Calculated properties

When the (101) surface of YSc2Ir3 [P4/mmm] (12.3 Å film) is calculated with SOGGA (remark: doubtful: it includes the strain energy of another functional's geometry), the surface energy is 2.3 J/m².

We ran SevenNet-l3i5 (machine-learned potential) on a (11-20)-oriented BiInSn surface [P3m1] (film 8.5 angstroms in thickness) and found that its surface energy is 0.2 J/m².

We ran r2SCAN on a (1 0 1)-oriented dimanganese boride surface [I4/mcm] (film 6.3 angstroms in thickness) (remark: doubtful: it includes the strain energy of another functional's geometry) and found that its surface energy is 3.8 J/m².

When a (0 1 0)-oriented Hf3InTi2 surface [Cmmm] (film 19.8 angstroms in thickness) is calculated with SOGGA (remark: doubtful: it includes the strain energy of another functional's geometry), the surface energy is 2.2 J/m².

We ran HSE06 on the (11-20) surface of ULa2O6 [P-3m1] (3.9 Å film) and found that its surface energy is 0.6 J/m².

We ran WC on the (100) surface of LaAuGaAl2 [Imm2] (6.5 Å film) (remark: doubtful: it includes the strain energy of another functional's geometry) and found that its surface energy is 1.4 J/m².

When a (1 1 0)-oriented AgPdZn2 surface [Fm-3m] (film 8.7 angstroms in thickness) is calculated with rev-vdW-DF2 (remark: doubtful: it includes the strain energy of another functional's geometry), the surface energy is 1.2 J/m².

We ran SCAN+rVV10 on the (11-20) surface of RbKZn2P2 [P-3m1] (10.1 Å film) (remark: doubtful: it includes the strain energy of another functional's geometry) and found that its surface energy is 0.6 J/m².

We ran HSE06 on a (1 0 0)-oriented AuBr7Cs2 surface [I4/mmm] (film 8.0 angstroms in thickness) and found that its surface energy is 0.1 J/m².

When the (001) surface of HfZrGa2 [I-4m2] (10.1 Å film) is calculated with PBEsol, the surface energy is 1.7 J/m².

We ran mBEEF on a (0 1 0)-oriented As2Pt2Sr surface [P2_1/c] (film 6.7 angstroms in thickness) (remark: doubtful: it includes the strain energy of another functional's geometry) and found that its surface energy is 0.7 J/m².

We ran vdW-DF3-opt2 on a (1 1 0)-oriented C5Hf4V surface [I4/mmm] (film 9.1 angstroms in thickness) (remark: doubtful: it includes the strain energy of another functional's geometry) and found that its surface energy is 1.8 J/m².

When a (10-10)-oriented AuPdSb2 surface [P-3m1] (film 3.7 angstroms in thickness) is calculated with LDA+SOC, the surface energy is 0.6 J/m².

We ran LDA on a (1 0 0)-oriented CrB-type vanadium monoboride surface (film 6.0 angstroms in thickness) and found that its surface energy is 5.0 J/m².

We ran PET-OMat-S (machine-learned potential) on a (1 1 0)-oriented CrMoTa4 surface [P4/mmm] (film 6.7 angstroms in thickness) and found that its surface energy is 2.5 J/m².

When a (1 1 0)-oriented beryllium hydride surface [I-42d] (film 13.9 angstroms in thickness) is calculated with PBEsol+D3, the surface energy is 1.2 J/m².

When the (100) surface of BaMg2Sn2 [P4/nmm] (7.3 Å film) is calculated with PET-OMAD-S (machine-learned potential), the surface energy is 0.7 J/m².

When a (0 0 1)-oriented BiLaO4 surface [C2/c] (film 4.1 angstroms in thickness) is calculated with r2SCAN, the surface energy is 0.7 J/m².

When the (11-20) surface of CsHSe [R3m] (14.0 Å film) is calculated with LDA, the surface energy is 0.2 J/m².

When the (100) surface of NaIO3 [Pnma] (9.6 Å film) is calculated with MACE-MPA-0 (machine-learned potential), the surface energy is 0.3 J/m².

When the (10-10) surface of Mn3Cu4Ge2 [P-62m] (12.0 Å film) is calculated with r²SCAN+rVV10 (remark: doubtful: it includes the strain energy of another functional's geometry), the surface energy is 1.5 J/m².

We ran rMS-RPBEl on a (0 1 0)-oriented N2Ra surface [C2/c] (film 8.9 angstroms in thickness) (remark: doubtful: it includes the strain energy of another functional's geometry) and found that its surface energy is 0.4 J/m².

We ran HSE06 on a (0 0 1)-oriented AgCu4 surface [C2/m] (film 12.4 angstroms in thickness) (remark: doubtful: it includes the strain energy of another functional's geometry) and found that its surface energy is 1.5 J/m².

When a (1 1 0)-oriented Ag2CuMg surface [Fm-3m] (film 4.4 angstroms in thickness) is calculated with r2SCAN, the surface energy is 1.0 J/m².

We ran r²SCAN+SOC on the (10-10) surface of La3Pd2CuAl3 [P-62m] (6.3 Å film) (remark: doubtful: it includes the strain energy of another functional's geometry) and found that its surface energy is 1.1 J/m².

We ran r2SCAN on a (0001)-oriented PdRh2 surface [P-3m1] (film 19.8 angstroms in thickness) and found that its surface energy is 2.5 J/m².

When a (1 0 0)-oriented CuPdSr3 surface [P2_1/m] (film 14.1 angstroms in thickness) is calculated with SevenNet-0 (machine-learned potential), the surface energy is 0.3 J/m².

We ran MACE-MPA-0 (machine-learned potential) on the (10-10) surface of Mg4Pd2Ag3 [P-3m1] (11.7 Å film) and found that its surface energy is 1.1 J/m².

When a (0 0 1)-oriented BaCuSi surface [P2_13] (film 9.8 angstroms in thickness) is calculated with r²SCAN+SOC (remark: doubtful: it includes the strain energy of another functional's geometry), the surface energy is 0.8 J/m².

We ran HISS+SOC on a (0 1 0)-oriented AlAs2Ga5P4 surface [Cm] (film 5.8 angstroms in thickness) (remark: doubtful: it includes the strain energy of another functional's geometry) and found that its surface energy is 0.9 J/m².

We ran MS1 on the (11-20) surface of MgHfAs2 [R-3m] (9.5 Å film) (remark: doubtful: it includes the strain energy of another functional's geometry) and found that its surface energy is 1.1 J/m².

We ran PBEsol on the (001) surface of AgCu [Cmmm] (4.1 Å film) and found that its surface energy is 1.5 J/m².